First-principles data

Compound, Symmetry, Functional, Remark, NaNO2–LiNO2 mixing energy (Imm2 endmembers as reference) [meV atom⁻¹]
NaLi2N3O6, "Imm2, #44", LDA, doubtful: it includes the strain energy of another functional's geometry, 7.383